Computed values

TaF₅ + SiH₄ → Ta(SiH₃)F₄ + HF (silylation, gas phase) by ωB97X-D3(BJ) → new Ta–Si bond length in the first product 2.62 Å, Mayer's bond order for the new tantalum-silicon bond in the first-listed product 0.99, partial atomic charge (Hirshfeld) on Ta in product 1 0.83 e, H-F distance (new bond, second product) 0.93 Å, Mayer bond order of the new H-F bond in the second product 0.97